Calculated properties

With r²SCAN + spin-orbit coupling, we obtain for holes in PdS2 [C2/m] (remark: The undoped crystal's own electrons and holes change the coefficient by 10 μV/K or more up to 10¹⁹ per cm³ at 300 K, up to 10²⁰ at 600 K and up to 10²⁰ at 900 K, and the second set's often at heavier doping and lower temperature too. Those values, of which some even have their sign reversed, hang on the gap, and on giving electrons and holes the same relaxation time. r2SCAN usually makes a gap too narrow. HSE06 gives these bands a gap of 0.84 eV) a max. power factor/τ (T = 300 K) of 12 ×10¹⁰ W/(m K² s), a max. power factor/τ (T = 600 K) of 27 ×10¹⁰ W/(m K² s) and a max. power factor/τ (T = 900 K) of 31 ×10¹⁰ W/(m K² s).